With SevenNet-l3i5 (machine-learned potential), we obtain for Al2NiRh4Cr (P4/mmm) a V/N of 13.4 Å^3/atom. Calculations on MoCo3Pt2Ni2 (P-4m2) (at 4 GPa) with HISS yield a calculated band-gap energy of 0.00 eV. With PET-MAD-S 1.6 (machine-learned potential), we obtain for Pb3BeS4 (P-43m) (remark: doubtful: the cell is unstable against strain in DFT) a stiffness matrix element C11 of 54.84 GPa, a stiffness matrix element C12 of 42.20 GPa and a stiffness matrix element C44 of -28.25 GPa. With HSE, we obtain for InSbO4 (Cmcm) a Debye temperature from elastic constants of 316.9 K. With MACE-MPA-0 (machine-learned potential), we obtain for InPtCu7 (Imm2) a V/N of 13.5 Å^3/atom. Calculations on CoCdCsH6 (P312) with rSCAN (remark: doubtful: it includes the strain energy of another functional's geometry) yield a formation energy of -0.13 eV/atom. Calculations on C6H5I2N (P2_12_12_1) (+2% (010) biaxial strain, out-of-plane dimension fixed) with HSEsol+SOC yield a calculated band-gap energy of 3.73 eV. Calculations on Pt6TiMg (P4/mmm) with LAK yield a calculated band-gap energy of 0.00 eV. Calculations on Sr2PdAuIn4 (Amm2) with r²SCAN (remark: doubtful: the k-mesh, or the interpolation on it, may be too coarse) yield an a-axis lattice constant of 7.859 Å and a unit cell dimension c of 11.20 Å. Calculations on HgPbCs2Cl6 (P4/mmm) (ordered P4/mmm structure with 67% unlike-atom pairs) with HSE yield a calculated band-gap energy of 1.63 eV. With r2SCAN+D3(BJ), we obtain for C11H8BrN3O (P-1) a calculated E_g^dir of 2.446 eV. Calculations on Pt3Te2 (Cmcm) with GGA-PBEsol yield a density of states N(E) averaged over approximately E_F ± 0.2 eV of 0.575 states/eV per atom.